low-density a-InGaZnO$_{4}$ model with ρ = 5.24 g·cm⁻³, O atom (of a hydroxyl; neighbours In at 2.12 Å (which has 4 O), In at 2.41 Å (6 O), In at 2.58 Å (5 O); H at 1.006 Å; 1.01 Å from the defect) at an O vacancy holding two H (charge +2; as one H on metal and a hydroxyl; the missing O was bonded to 2 Ga and 1 Zn; nearest metals Ga at 1.9 Å, Ga at 1.9 Å, Zn at 2.6 Å, In at 3.6 Å and Ga at 3.8 Å) by r2SCAN (remark: not checked against measurements; a learned potential made the glass; without the cell's charged background, about 0.2 eV higher per unit of positive charge; with the core hole its sign may differ) => O 1s XPS binding energy shift (initial-state approximation) referenced to the mean of all O sites in the defect-free film 0.64 eV, initial-state O 1s core-level binding energy shift relative to the same atom in the defect-free structure 0.76 eV